## MgCaSTe (Amm2, orthorhombic)
DFT (PBEsol) results
formation enthalpy: -1.37 eV atom⁻¹

## ruthenium aluminum carbide RuAlC (P2₁/m, monoclinic)
PBEsol+DMFT results
largest lasting magnetic moment of any d shell in the paramagnetic regime: 0.113 μ_B
maximum instantaneous local moment of a d shell: 1.553 μ_B
quasi-particle mass in units of the bare band mass: 1.157

## calcium zinc oxide Ca₃ZnO₄ (Amm2, orthorhombic)
DFT (PBEsol) results
calculated smallest direct gap: 2.404 eV

## Mn-Fe-Pt-Co compound Mn₃Fe₃PtCo (P4mm, tetragonal)
r2SCAN meta-GGA results
net spin moment: 2.78 μB/atom

## silicon(IV) fluoride (SiF₄) (C2/c, monoclinic)
r2SCAN+D3(BJ) results
electron effective mass m*: 0.63 m_e

## LaRhPdSbAs (P4/nmm), -3% biaxial strain in the (001) plane
PET-OMat-S (machine-learned potential) results
E(ε) − E(0): 16.63 meV per atom
⟨σ_∥⟩ (tension positive): -4.261 GPa

## NaFeO2 (P2/c)
DFT (PBEsol) results
formation enthalpy: -1.40 eV atom⁻¹
measured: NaFeO2 (orthorhombic, Pna21): formation enthalpy -698.3 kJ/mol (298 K)

## cesium sodium iron fluoride Cs₂NaFeF₆ (Fm3̄m, cubic)
GW (G0W0@r2SCAN) results
calculated energy gap: 6.97 eV